formula & symmetry & system & theory & result \\
\hline
B2F3I3 & P-6, hexagonal & under 1 GPa pressure & r²SCAN+D3(BJ) & calculated smallest direct gap 2.734 eV \\
Al5NAs2Sb2 & R3m & - & PET-OMat-S (machine-learned potential) & volume 23.2 Å³/atom \\
UPt4B & P6/mmm, hexagonal & - & HSEsol & magnetic moment 0.35 μB/atom \\
Pt5PdGe3 & Amm2, orthorhombic & - & PET-OMat-S (machine-learned potential) & volume 15.8 Å³/atom \\
Cr3FeCo4 & I4/mmm, tetragonal & biaxially strained by -1.5% in the (001) plane & MEAM (force field) & energy relative to the unstrained cell 1.832 meV/atom; mean in-plane stress, positive in tension -1.879 GPa \\
MgAl2GeN4 & I-42m & - & r2SCAN meta-GGA & electron effective mass 0.34 m_e \\
InAl4BP6 & Cm, monoclinic & - & r2SCAN meta-GGA & onset of strong absorption (10 per μm) 3.332 eV; reflectance at 589 nm 27.75 %; refractive index at 589 nm 3.226; extinction coefficient at 589 nm 0.044; refractive index at 193 nm 1.632; extinction coefficient at 193 nm 2.940 \\
C5N4 & R3c, rhombohedral & +2.25% shear, axes [1-100] and [11-20] & HSE06+D3 & calculated band gap 7.61 eV \\